With harmonic transition-state theory on rev-vdW-DF2, we obtain for the reaction TaCp(CO)4* + H* → Ta(CO)4* + CpH* on Si-terminated TaSi2(10-12) (remark: this method missed its lab check on barriers; the surface itself rearranges; a lower path, on which other bonds change too, may exist; DFT didn't follow the whole path) a base-10 logarithm of the per-site forward rate constant in s⁻¹ at 200 °C and unit coverages of -3.2, a base-10 logarithm of the per-site forward rate constant in s⁻¹ at 300 °C and unit coverages of -0.3, a base-10 logarithm of the per-site forward rate constant in s⁻¹ at 400 °C and unit coverages of 1.8 and a log10 of the site-normalized backward rate constant in s⁻¹ at unit coverages, 300 °C of -6.3.
With ωB97M-V//PBE0-D3(BJ), we obtain for the gas-phase reaction Ge(OiPr)4 + HF → GeF(OiPr)3 + iPrOH (remark: not checked against measurements; the barrier from the reactants' complex may be much higher) a one-step enthalpic barrier at 298 K, measured from the isolated reactants of 21.0 kJ mol⁻¹, a GTS − ΣG(separated reactants) at 298 K and 1 bar, one step of 63 kJ mol⁻¹, a GTS − ΣG(separated reactants) at 500 K and 1 bar, one step of 92 kJ mol⁻¹ and a GTS − ΣG(separated reactants) at 700 K and 1 bar, one step of 121 kJ mol⁻¹.
With LAK on r2SCAN geometries, we obtain for an O atom (bonded to 1 In, 1 Ga and 2 Zn; 2.82 Å from the defect) at an O vacancy holding two H (charge +2; as one H on metal and a hydroxyl; the missing O was bonded to 2 In and 2 Ga; nearest metals Ga at 1.8 Å, Ga at 2.2 Å, In at 2.4 Å, In at 2.5 Å and Zn at 3.5 Å) in amorphous phase of In-Ga-Zn-O with 4:2:3 cation stoichiometry (remark: such values missed their lab check; a learned potential made the glass) a NQCC C_Q for ¹⁷O of -1.96 MHz.
With scalar-relativistic MP2, we obtain for an isolated pair of neutral Li and Ag atoms (lowest electronic state found, relative to the separate atoms) (remark: not checked against measurements) an interaction energy ΔE_int at 1.4 Å of 3.755 eV, an interaction energy ΔE_int at 1.5 Å of 1.941 eV, an interaction energy ΔE_int at 1.6 Å of 0.680 eV, an interaction energy ΔE_int at 1.8 Å of -0.825 eV and an interaction energy ΔE_int at 2 Å of -1.531 eV.
With r2SCAN+rVV10, we obtain for a free-standing (110) slab of tetragonal (P42/nmc) HfO₂ with 6 cation layers (Miller indices refer to a 3.6 × 3.6 × 5.2 Å cell, 1 O per 26 Å² cell on each surface replaced by 2 Cl each) (remark: not checked against measurements; the film left that phase as it relaxed, and what it became depends on the search) an effective co-ordination number of cation layer 1, counting inwards from each face and averaging the two of 5.4, an effective co-ordination number of cation layer 2, counting inwards from each face and averaging the two of 6.5 and an effective co-ordination number of cation layer 3, counting inwards from each face and averaging the two of 6.7.
Calculations on the N–Y pair (neutral atoms, isolated) (lowest-energy electronic state found) with scalar-relativistic r2SCAN yield an excitation energy from the lowest to the next electron configuration found at 0.8 Å of 0.13 eV, an excitation energy from the lowest to the next electron configuration found at 0.9 Å of 0.54 eV, an excitation energy from the lowest to the next electron configuration found at 1 Å of 0.71 eV, an excitation energy from the lowest to the next electron configuration found at 1.1 Å of 0.97 eV and an excitation energy from the lowest to the next electron configuration found at 1.5 Å of 0.92 eV.
Calculations on the reaction WCl5 → WCl4* + Cl* at a full inhibitor layer of aniline (bound by aniline → C6H6N* + ½ H2; 4.5 per nm²), less one molecule per cell, on bare TiN(100) surface (supercell area 1.78 nm², p_gas = 10 Pa) with transition-state theory on rev-vdW-DF2//r2SCAN+rVV10 (remark: not checked against measurements; from a constrained structure, not a true saddle; with estimated vibrations) yield a log10 kr (reverse reaction, kr in s⁻¹) at 400 °C of 4.2 and a log10 of the reactive sticking probability at 400 °C of 0.0.
With r2SCAN+rVV10, we obtain for Ga-doped layered hexagonal Al₀.₇₅Sc₀.₂₅N (8.33% of cation sites, layers held flat) (epitaxially strained to the (0001) plane of the wurtzite phase at 0% biaxial strain, single Al₃₂Sc₁₂Ga₄N₄₈ SQS) (remark: not checked against measurements) a relative energy (wurtzite film = 0) of 307.5 meV per formula unit.
Calculations on a surface Si atom (bonded to 3 Si, and to N of the adsorbate; 0.4 Å below the adsorbate-free surface's top heavy atom; one of 3 alike) beside reacted Sn(NMe2)4 (split into C6H18N3Sn (on Si) and C2H6N (on Si)) on Si(100)-p(2×2) (clean, buckled dimers) (coverage = 0.85/nm2) with r2SCAN ΔSCF on r2SCAN+rVV10 geometries (remark: its lab check passed, but had no case like this; other products may be lower) yield a Si 2p3/2 core-level binding energy (CLBE, from the surface's pre-adsorption vacuum level, aligned to one measured peak) of 104.87 eV, a ΔEB(Si 2p3/2) relative to the substrate line of 0.63 eV, a ΔBE_initial(Si 2p3/2) vs. substrate peak of 0.48 eV and a core-hole screening contribution to the Si 2p3/2 BE shift relative to the substrate signal of 0.15 eV.
Calculations on gaseous Si(NCO)⁻ (triplet, anion of: (isocyanato)silicon) with PBE0-D3(BJ)//ωB97X-D3(BJ) (remark: the singlet is spin-contaminated, so the true gap is probably about twice this) yield a ΔE(triplet → singlet) excluding zero-point energy of 0.20 eV.
With r2SCAN+rVV10, we obtain for the reaction Al(CH3)3(g) → Al(CH3)2* + CH3* (dissociative adsorption) at two bonded surface atoms (bare Ge and bare Ge) on otherwise H-saturated Ge(110) (surface cell area 1.36 nm²) a ZPE correction to the adsorption energy of the unreacted adsorbed state of 0.01 eV and a ΔZPE of reaction (separated reactants → product) of 0.06 eV.
Calculations on an O atom (bonded to 4 Zn; 3.78 Å from the defect) at interstitial H (charge +1; as a hydroxyl; nearest metals In at 2.6 Å, In at 2.7 Å, Zn at 3.0 Å, Zn at 3.6 Å and Zn at 3.8 Å) in amorphous InGaZnO4 of low density (4.75 g/cm³) with DFT (r2SCAN) (remark: not checked against measurements; a learned potential made the glass; without the cell's charged background, about 0.2 eV higher per unit of positive charge; with the core hole its sign may differ) yield an initial-state contribution to the O 1s binding energy shift from the average over O atoms in the defect-free film of -0.40 eV and a defect-induced initial-state shift in the O 1s binding energy of the same atom of -0.01 eV.
Calculations on Ru(cyclo[CH2CHCHCHCHCH])(C6H6) adsorbed on Al-terminated RuAl(100) with rev-vdW-DF2 (remark: some starts fell apart, so it may be short-lived) yield a q_Bader(ads) of -2.60 e, an adsorption-induced work function shift Δφ for a surface area of 1.61 nm² per adsorbate of 0.17 eV and a highest harmonic vibrational frequency of the adsorbate of 3101 cm⁻¹.
With r2SCAN-D4//ωB97X-D3(BJ), we obtain for the gas-phase dissociative ionization e⁻ + SnMe2Cl2 → SnMeCl2⁺ + CH3 + 2 e⁻ (remark: not checked against measurements) a reaction threshold energy from thermochemistry at 0 K of 10.48 eV.
With scalar-relativistic r2SCAN, we obtain for the V–Ni pair (neutral atoms, isolated) (lowest state found, φ defined by V(r) = (Z_1Z_2e²/4πε_0r)φ(r)) (remark: not checked against measurements) a φ(r = 0.2 Å) of 0.253, a φ(r = 0.25 Å) of 0.192, a φ(r = 0.3 Å) of 0.148, a φ(r = 0.35 Å) of 0.117, a φ(r = 0.4 Å) of 0.0947 and a φ(r = 0.45 Å) of 0.0764.
Calculations on one HCl molecule in glassy SiO₂ (saddle point at a single cell's diffusion bottleneck, in an Si7O7 ring, centered 2.1 Å from the closest atom of the guest-free glass, closest contact d(H–O) = 2.06 Å) with r2SCAN+rVV10 (remark: a learned potential made the glass) yield a harmonic wavenumber ν̃ of the highest-frequency guest mode in a rigid glass matrix of 2800 cm⁻¹, a 2nd largest harmonic wavenumber of the guest species with the host immobilized of 430 cm⁻¹, a harmonic vibrational frequency of the guest's 3rd highest mode with the glass atoms frozen of 340 cm⁻¹, an ω_harm of the guest (4th highest mode, fixed host) of 240 cm⁻¹ and an ω_harm of the guest (5th highest mode, fixed host) of 180 cm⁻¹.